DFT results

We ran r²SCAN on ScTiAl6 (P4/mmm) and found that its lattice constant a is 4.022 Å and its lattice constant c is 8.033 Å.
When Pb_Cu in stannite-type Cu2HgSnSe4 (1 in 8) is calculated with r²SCAN+rVV10+SOC, the substitution energy is 1.15 eV.
When a (1 1 0)-oriented tetragonal MgTi2Nb surface (P4/mmm, #123) (7.0 Å film) is calculated with optB88-vdW (remark: doubtful: it includes the strain energy of another functional's geometry), the surface energy is 1.75 J/m².
When a (1 1 0)-oriented orthorhombic Cd2OSe surface (Cmc2_1, #36) (7.2 Å film) is calculated with HSEsol (remark: doubtful: this k-mesh is coarse for a metal), the ionization potential is 6.48 eV.
When V_O (q = 0) (site 4 of 6) in monoclinic MgCdZn4O6 (Pm, #6) (24-atom cell, from the pure elements) is calculated with r²SCAN+D3(BJ)-ATM, the defect formation energy is 2.84 eV.
We ran HSE on orthorhombic Ta3Nb4N7 (Amm2, #38) and found that its energy of formation is -1.29 eV per atom.
We ran DFT-LDA on a (1 0 0)-oriented monoclinic Y2Cu2O5 surface (C2/m, #12) (5.7 Å film) and found that its density of states within about 0.2 eV of the Fermi level is 0.319 states/eV per atom.
We ran r²SCAN on V_Ti (q = 0) (site 2 of 4) in orthorhombic ordered Zr0.125Ti0.875N (Cmmm, #65) (32-atom cell, from the pure elements) and found that its defect formation energy is 3.74 eV.
We ran r²SCAN+D3(BJ) on a neutral I vacancy (site 3 of 3) in BaPb2I6 (R-3m) (36-atom cell) (remark: doubtful: the moment doesn't fit the electron count, so bands are partly filled on this k-mesh) and found that its net spin moment of the cell is 0.556 μB and its largest spin moment on one atom is 0.021 μB.
When a 2D sheet of tetragonal ordered YOBr0.5I0.5 (P4mm, #99) (1 layer) is calculated with DFT-LDA, the cleavage energy is 0.15 J/m².
We ran WC on rutile VO2 (P4_2/mnm, #136) and found that its net moment is 0.33 μB per atom.
When a (11-20)-oriented rhombohedral ordered Mg0.2Cd0.4Zn0.4Se surface (R3m, #160) (8.3 Å film) is calculated with r²SCAN+D3(BJ)-ATM, the ionization potential is 6.05 eV.
We ran r²SCAN on the (010) surface of In3NAsSb (Cm) (6.1 Å film) and found that its mean distance to the nearest neighbour is 2.333 Å, its distance between the film's outermost nuclei is 5.116 Å and its shortest distance between two atoms is 2.075 Å.
When a slab cut parallel to the (001) plane of Sc2ZrN3 (about 10 Å thick ({110} on the underlying cubic axes)) is calculated with GGA-PBEsol, the work function is 2.36 eV.
When V_Si (q = 0) in hexagonal Zr4C3Si (P6_3/mmc, #194) (64-atom cell) is calculated with DFT-LDA (remark: doubtful), the density of states within about 0.4 eV of the Fermi level is 0.257 states/eV per atom.
When triclinic CuSnF6 (P-1, #2) is calculated with vdW-DF, the net moment is 0.12 μB per atom.
When a 2D sheet of monoclinic Zr2TiS6 (C2/m, #12) (1 layer) is calculated with HSE06+D3, the computed smallest direct gap is 1.591 eV.
We ran GGA-PBEsol on tetragonal W2RuNi (I4/mmm, #139) and found that its energy of formation is 0.00 eV per atom.
When a (0 0 1)-oriented monoclinic RhAs2 surface (P2_1/c, #14) (5.6 Å film) is calculated with GGA-PBEsol, the surface energy is 1.14 J/m².
When the (100) surface of Al5P2Sb3 (I-4m2) (4.2 Å film) is calculated with GGA-PBEsol, the electron affinity is 3.95 eV.
We ran r²SCAN on hexagonal CaY3 (P6_3/mmc, #194) and found that its density of states within about 0.2 eV of the Fermi level is 2.125 states/eV per atom.
We ran GGA-PBEsol on Co_Fe (q = 0) in tetragonal Fe2Co3 (I4/mmm, #139) (25-atom cell, Fe-rich) and found that its defect formation energy is 0.32 eV.
We ran SevenNet-l3i5+D3(BJ) (machine-learned potential) on Ta substituting for Sn (next to 4 S and 2 Se) in Nb2Sn3S6Se4 (P1) (1 in 6) and found that its substitution energy is -1.74 eV.
When Cr substituting for Ti in half-Heusler TiPtGe (F-43m) (12.5% Cr) is calculated with DFT-LDA, the net spin moment of the cell is 2 μB and the largest spin moment on one atom is 2.279 μB.